{"formula": "Ti substituting for Mo at the coincidence interface of tetragonal MoSi2(110) with β-Si3N4(0001)", "case": "one solute atom per 0.53 nm², matched at 3:1 surface cells, rotated by 29.9°, Si3N4 strained by 3.1% and 2.8%", "xc": "PBEsol", "remark": "not checked against measurements; an idealized interface, with no sites tried inside the Si3N4", "segregation energy at the most stable site, relative to a substitutional site in bulk MoSi2 (negative = favorable segregation) [eV]": -0.25}
{"formula": "Ni in place of Mo at the MoSi2(110) (tetragonal) / TiN(111) (Ti-terminated) coincidence interface", "case": "substituting on the most compressed Mo site, one solute atom per 0.71 nm², matched at 4:9 surface cells, rotated by 0.1°, TiN strained by 0.9% and 0.6%", "xc": "r2SCAN", "remark": "not checked against measurements; an idealized interface, with no sites tried inside the TiN", "solute binding energy relative to a substitutional site in bulk MoSi2, negative if bound [eV]": -0.07}